Calculated properties

formula, space group, theory, remark, formation energy from the elements [eV per atom]
Al₆As₄SbP, #8, LDA, doubtful: it includes the strain energy of another functional's geometry, -0.4
Ta3Zr2NbSn2, Pm, LAK, doubtful: it includes the strain energy of another functional's geometry, 0.0